Calculations on Ga1 Na1 O6 Ti2 [Cmcm] with r2SCAN+rVV10 yield a volume of 11.8 Å³ per atom.